DFT results

- (112̄0)-oriented Ag₂PbMnCl₆ surface [No. 148], 13.3-Å-thick slab: PBEsol+DMFT maximum long-time d-shell magnetic moment in the paramagnetic phase 4.874 Bohr magnetons, maximum instantaneous local moment of a d shell 4.886 Bohr magnetons
- FeNi₄ [No. 166]: PBEsol+DMFT maximum long-time d-shell magnetic moment in the paramagnetic phase 2.015 Bohr magnetons, maximum instantaneous local moment of a d shell 2.486 Bohr magnetons
- VPt₃Se₈ [No. 10], neutral Pt_Se (site 1 of 4), 24-atom simulation cell: PBEsol+DMFT maximum long-time d-shell magnetic moment in the paramagnetic phase 2.098 Bohr magnetons, maximum instantaneous local moment of a d shell 2.519 Bohr magnetons
- MnPdP [No. 129]: PBEsol+DMFT maximum long-time d-shell magnetic moment in the paramagnetic phase 1.717 Bohr magnetons, maximum instantaneous local moment of a d shell 2.467 Bohr magnetons
- Ti2GaSi3 [Amm2], (010) surface, 3.6 Å film: PBEsol+DMFT maximum long-time d-shell magnetic moment in the paramagnetic phase 0.428 Bohr magnetons, maximum instantaneous local moment of a d shell 1.720 Bohr magnetons, QP mass enhancement 1.260
- RhAsS [No. 29]: PBEsol+DMFT maximum long-time d-shell magnetic moment in the paramagnetic phase 0.000 Bohr magnetons, maximum instantaneous local moment of a d shell 1.161 Bohr magnetons
- MnFe₃Co₄Ni₈ [No. 25], Al_Ni (site 6 of 8), x_Al = 12.5%: PBEsol+DMFT maximum long-time d-shell magnetic moment in the paramagnetic phase 3.348 Bohr magnetons, maximum instantaneous local moment of a d shell 3.549 Bohr magnetons
- (110)-oriented SrTcO₃ surface [No. 12], 10.4-Å-thick slab: PBEsol+DMFT maximum long-time d-shell magnetic moment in the paramagnetic phase 0.071 Bohr magnetons, maximum instantaneous local moment of a d shell 1.692 Bohr magnetons
- V₂O₅ [No. 43]: PBEsol+DMFT maximum long-time d-shell magnetic moment in the paramagnetic phase 0.049 Bohr magnetons, maximum instantaneous local moment of a d shell 1.471 Bohr magnetons
- Ba₃Fe₂PbO₉ [No. 164]: PBEsol+DMFT maximum long-time d-shell magnetic moment in the paramagnetic phase 3.812 Bohr magnetons, maximum instantaneous local moment of a d shell 3.966 Bohr magnetons
- Nb₃S₄ [No. 176], C_S (6-fold site), 1 in every 16 substituted: PBEsol+DMFT maximum long-time d-shell magnetic moment in the paramagnetic phase 0.229 Bohr magnetons, maximum instantaneous local moment of a d shell 1.696 Bohr magnetons
- Ru2Co3Cu5 [P-6m2], Ag substituting for Cu (site 1 of 3), 20% Ag: PBEsol+DMFT maximum long-time d-shell magnetic moment in the paramagnetic phase 0.600 Bohr magnetons, maximum instantaneous local moment of a d shell 1.584 Bohr magnetons
- CoV, slab cut parallel to the (110) plane, t ≈ 10 Å, outermost Co atoms replaced with Fe: PBEsol+DMFT maximum long-time d-shell magnetic moment in the paramagnetic phase 0.735 Bohr magnetons, maximum instantaneous local moment of a d shell 2.076 Bohr magnetons, QP mass enhancement 1.939
- BaLaTi₂O₆ [No. 123], neutral V_O (site 2 of 3), 30-atom simulation cell: PBEsol+DMFT maximum long-time d-shell magnetic moment in the paramagnetic phase 0.279 Bohr magnetons, maximum instantaneous local moment of a d shell 1.300 Bohr magnetons
- (001)-oriented FeTeO₃F surface [No. 14], 18.5-Å-thick slab: PBEsol+DMFT (remark: not the ground state) maximum long-time d-shell magnetic moment in the paramagnetic phase 4.746 Bohr magnetons, maximum instantaneous local moment of a d shell 4.769 Bohr magnetons
- (110)-oriented MnFe₃Co surface [No. 44], 4.0-Å-thick slab: PBEsol+DMFT maximum long-time d-shell magnetic moment in the paramagnetic phase 2.873 Bohr magnetons, maximum instantaneous local moment of a d shell 3.246 Bohr magnetons
- (100)-oriented BaNiGa₃ surface [No. 107], 4.4-Å-thick slab: PBEsol+DMFT maximum long-time d-shell magnetic moment in the paramagnetic phase 0.086 Bohr magnetons, maximum instantaneous local moment of a d shell 0.968 Bohr magnetons, QP mass enhancement 1.090
- rhombohedral BiFeO₃ [No. 161], Cl_O, 1 in every 18 substituted: PBEsol+DMFT maximum long-time d-shell magnetic moment in the paramagnetic phase 4.710 Bohr magnetons, maximum instantaneous local moment of a d shell 4.737 Bohr magnetons
- BaLa2RuO6 [R-3]: PBEsol+DMFT maximum long-time d-shell magnetic moment in the paramagnetic phase 1.735 Bohr magnetons, maximum instantaneous local moment of a d shell 2.098 Bohr magnetons
- Pd₃NiZn₂ [No. 65]: PBEsol+DMFT maximum long-time d-shell magnetic moment in the paramagnetic phase 0.670 Bohr magnetons, maximum instantaneous local moment of a d shell 1.007 Bohr magnetons, QP mass enhancement 3.653
- Mg₂MnGaN₄ [No. 31], neutral V_N (site 3 of 3), 32-atom simulation cell: PBEsol+DMFT maximum long-time d-shell magnetic moment in the paramagnetic phase 2.868 Bohr magnetons, maximum instantaneous local moment of a d shell 3.146 Bohr magnetons
- Co₇ReFe₈ [No. 227], distant dopant pair: PBEsol+DMFT maximum long-time d-shell magnetic moment in the paramagnetic phase 2.398 Bohr magnetons, maximum instantaneous local moment of a d shell 2.678 Bohr magnetons
- Ni₂ZnAl₂ [No. 127], Li_Zn, x_Li = 25%: PBEsol+DMFT maximum long-time d-shell magnetic moment in the paramagnetic phase 0.024 Bohr magnetons, maximum instantaneous local moment of a d shell 0.908 Bohr magnetons
- Ti₃CrN₄ [No. 47], neutral V_N (site 3 of 3), 32-atom simulation cell: PBEsol+DMFT maximum long-time d-shell magnetic moment in the paramagnetic phase 1.805 Bohr magnetons, maximum instantaneous local moment of a d shell 2.438 Bohr magnetons